Gallium on the aluminum site (Ga_Al) (site 2 of 3) in Al5Ir4Ta (P4/mmm, No. 123) (1 in 20) was studied in DFT-PBEsol, where its ΔE_sub equals 0.56 eV.

Gold on the ruthenium site (Au_Ru) in CuNbRu2 (P4/mmm, No. 123) (1 in 16) was studied in DFT-PBEsol, where its ΔE_sub equals -0.26 eV.

Ag3Pt2 (P2/m, No. 10) was studied in r2SCAN+SOC, where its electronic DOS in a window of about ±0.4 eV centered on the Fermi energy equals 0.476 states/eV per atom.

Within DFT-r2SCAN, Cr6N2AsP (I-42m) (remark: doubtful) is found to have a formation energy from the elements of -0.30 eV atom⁻¹.